Task: estimate the PET-OMat-S (machine-learned potential) result for a P substitutional on Si (P$_{Si}$) (site 5 of 5) in Sn$_2$GeSi$_5$ [R3m] (1 of 20 replaced).
Answer: substitutional energy 0.3 eV

Task: estimate the HSEsol result for a (001) film of ScN (about 9 Å thick, with In for the outermost Sc).
Answer: E$_{vac}$ − E$_{CBM}$ 3.3 eV

Q: What does SevenNet-0 (machine-learned potential) give for a neutral Al vacancy defect (Vac$_{Al}$) in Al$_2$O$_3$ [Pbcn] (supercell of 40 atoms, under oxygen-rich conditions)?
A: The E$_{form}$ is 3.1 eV.

Q: What does PBEsol give for a (1 1 0) slab of LiMgPtSn [F-43m] (9.1 Å slab)?
A: The γ$_{surf}$ is 1.0 J/m2.

Task: estimate the SCAN result for the (110) surface of half-Heusler TaFeSb [F-43m] (14.7 Å film) (remark: doubtful).
Answer: WF 4.3 eV

Q: What does r²SCAN give for a Te substitutional on P (Te$_{P}$) in Zn$_2$PBr [P3m1] (1 of 9 replaced)?
A: The unit-cell edge length a is 4.036 angstrom, the lattice parameter c is 6.960 angstrom, the ⟨d$_{NN}$⟩ (dopant site, 4-fold coordination) is 2.623 angstrom and the change in cell volume per atom is 2.392 %.

Q: What does PBE give for CdSiO$_3$ [R32]?
A: The electron effective mass is 0.25 m_0.

Task: estimate the PBEsol result for InGa$_4$P$_3$As$_2$ [R3m].
Answer: unit-cell edge length a 3.969 angstrom, lattice parameter c 48.69 angstrom, theoretical density 4.774 g cm⁻³, average distance from each atom to its closest neighbor 2.388 angstrom and separation of the closest pair of atoms 2.343 angstrom

Task: estimate the MACE-MPA-0 (machine-learned potential) result for Pb$_4$SnTe$_4$S [C2/m].
Answer: E$_{form}$ -0.4 eV atom⁻¹

Task: estimate the PBEsol result for a (0 1 0) slab of CoCuGeSi [Pmc2$_1$] (11.5 Å slab).
Answer: average distance from each atom to its closest neighbor 2.308 angstrom, film thickness measured between the outermost atomic centers 10.13 angstrom and separation of the closest pair of atoms 2.235 angstrom

Q: What does r2SCAN+D3(BJ)-ATM give for WSiC2 [P3m1]?
A: The D(E) averaged from about 0.4 eV below to about 0.4 eV above E$_F$ is 0.354 states/eV per atom.

Q: What does LDA give for a 2D sheet of SnPtS$_4$ [P2/m] (1L)?
A: The calculated smallest direct gap is 1.677 eV.

Q: What does HSE06@PBE give for BaSrHfZrO$_6$ [P4/nmm]?
A: The calculated electronic band gap is 5.3 eV.

Task: estimate the PBEsol result for the (0001) surface of hexagonal diamond Si [P63/mmc] (6.3 Å film, hydrogen-capped).
Answer: E$_{vac}$ − E$_{CBM}$ 3.6 eV

Task: estimate the PBE result for a neutral Pb vacancy defect (Vac$_{Pb}$) in SnPb$_3$Te$_4$ [Pm-3m] (32-atom simulation cell).
Answer: calculated energy gap between occupied and unoccupied states 0.000 eV

Q: What does PET-OMat-S (machine-learned potential) give for the (010) surface of Ti2VCN2 [Immm] (6.2 Å film)?
A: The γ$_{surf}$ is 1.2 J/m2.

Q: What does r²SCAN give for SnSi$_3$ [P1]?
A: The D(E) averaged from about 0.4 eV below to about 0.4 eV above E$_F$ is 0.117 states/eV per atom.

Task: estimate the LDA result for a (1 1 0) slab of ScInN$_2$ [P4/mmm] (4.6 Å slab) (remark: doubtful: it includes the strain energy of another functional's geometry).
Answer: γ$_{surf}$ 1.2 J/m2

Task: estimate the PBEsol result for a sheet of TaSn2Se6.
Answer: calculated electronic band gap 0.0 eV

Q: What does LDA give for a (1 1 0) slab of fcc Ni (14.7 Å slab) (remark: doubtful: it includes the strain energy of another functional's geometry)?
A: The γ$_{surf}$ is 3.4 J/m2.
In experiments on Ni (Fm-3m), the mean surface energy is 2.28 J/m².

Q: What does PBEsol give for a neutral Li interstitial in GeSi2O6 [C2] (36-atom cell)?
A: The largest displacement of a host atom is 0.530 angstrom.

Q: What does PBE+D3(BJ) give for a 2D sheet of SnGeBi$_4$Te$_8$ [Cm] (2L)?
A: The average distance from each atom to its closest neighbor is 3.022 angstrom, the thickness between the outermost atoms is 25.20 angstrom and the average spacing between adjacent layers is 13.90 angstrom.

Task: estimate the PBEsol result for a (1 0 0) slab of Pd$_3$Cu [I4/mmm] (3.8 Å slab).
Answer: γ$_{surf}$ 1.9 J/m2

Task: estimate the PBEsol result for a (1 0 0) slab of h-TiAl$_2$ (11.8 Å slab).
Answer: WF 4.2 eV